[GGA-PBE] ScZr3Cd4 (I4/mmm): volume per atom = 21.9 Å^3/atom
[r²SCAN] YPd2As2 (I4/mmm): volume per atom = 18.5 Å^3/atom
[r²SCAN] Hf3TaAg2 (P4mm): volume per atom = 19.7 Å^3/atom
[r²SCAN] RbCu4S3 (P4/mmm): volume per atom = 18.0 Å^3/atom
[DFT-LDA] Zr4PSBr4 (Pm): volume per atom = 21.9 Å^3/atom
[HSE] HfSnO3 (R-3): volume per atom = 19.2 Å^3/atom
[r²SCAN] Sr3Zn2In4P6 (R-3m): volume per atom = 24.4 Å^3/atom
[r²SCAN] Tl2CuScBr6 (Fm-3m): volume per atom = 29.3 Å^3/atom
[r²SCAN] Ti3ZnB4 (P-6m2): volume per atom = 10.7 Å^3/atom
[r²SCAN] Tl2CoPt3Se6 (P-3m1): volume per atom = 21.9 Å^3/atom
[r²SCAN] CaTa2H6 (I4/mmm): volume per atom = 8.8 Å^3/atom
[r2SCAN+rVV10] K2LiAlCl6 (Fm-3m): volume per atom = 22.6 Å^3/atom
[r²SCAN] TiNb2MoN4 (R3m): volume per atom = 10.2 Å^3/atom
[r²SCAN] LaCuGa6 (P4/mmm): volume per atom = 18.5 Å^3/atom
[r²SCAN] ScTiPt2 (Fm-3m): volume per atom = 16.7 Å^3/atom
[r²SCAN] Y2Th3MoO12 (P4/nbm): volume per atom = 13.8 Å^3/atom